We ran DFT-r2SCAN on SrLaNS (R3m) (remark: without LO-TO splitting) and found that its top zone-centre optical mode is 385 cm⁻¹. We ran DFT-HSE06 on intermetallic MgRh₅ (No. 189) (remark: without LO-TO splitting) and found that its top zone-centre optical mode is 321 cm⁻¹. When NaGaS2 (I-42d) is calculated with DFT-PBEsol (remark: without LO-TO splitting), the top zone-centre optical mode is 371 cm⁻¹. When RhGa2In (I-4m2) is calculated with DFT-PBEsol (remark: without LO-TO splitting), the top zone-centre optical mode is 183 cm⁻¹. We ran DFT-r2SCAN on the indium gallium zinc oxide InGaZnO₄ (No. 160) (-4.5% uniaxial strain along [11-20]) (remark: without LO-TO splitting) and found that its top zone-centre optical mode is 650 cm⁻¹. We ran MACE-MPA-0 (machine-learned potential) on intermetallic Co₇Ag (No. 225) (remark: without LO-TO splitting) and found that its top zone-centre optical mode is 275 cm⁻¹. When B2 RhAl (-1% uniaxial strain along [110]) is calculated with DFT-HSE06 (remark: without LO-TO splitting), the top zone-centre optical mode is 297 cm⁻¹. When ordered Cd₀.₂₅Zn₀.₇₅Te (No. 115) (+1.6% biaxial strain in the (001) plane) is calculated with DFT-r2SCAN (remark: without LO-TO splitting), the top zone-centre optical mode is 186 cm⁻¹. When Zr5NbAu2 (P-4m2) is calculated with DFT-PBEsol (remark: without LO-TO splitting), the top zone-centre optical mode is 258 cm⁻¹. When RbLiBr2 (R-3m) is calculated with DFT (LDA) (remark: without LO-TO splitting), the top zone-centre optical mode is 262 cm⁻¹. We ran DFT-r2SCAN on Ti2N2O (I4/mmm) (remark: without LO-TO splitting) and found that its top zone-centre optical mode is 783 cm⁻¹. When Heusler TiFe₂Ga is calculated with MACE-MPA-0 (machine-learned potential) (remark: without LO-TO splitting), the top zone-centre optical mode is 248 cm⁻¹. When the copper silver chloride Cu₃AgCl₄ (No. 121) (+1.6% biaxial strain in the (001) plane) is calculated with DFT (LDA) (remark: without LO-TO splitting), the top zone-centre optical mode is 264 cm⁻¹. We ran DFT (LDA) on the scandium potassium telluride ScKTe₂ (No. 164) (remark: without LO-TO splitting) and found that its top zone-centre optical mode is 252 cm⁻¹. When the scandium germanide ScGe (No. 63) is calculated with DFT-HSE06 (remark: without LO-TO splitting), the top zone-centre optical mode is 271 cm⁻¹. When intermetallic HfPtNiZn (No. 216) (+2% biaxial strain in the (111) plane) is calculated with PET-OMat-S (machine-learned potential) (remark: without LO-TO splitting), the top zone-centre optical mode is 184 cm⁻¹.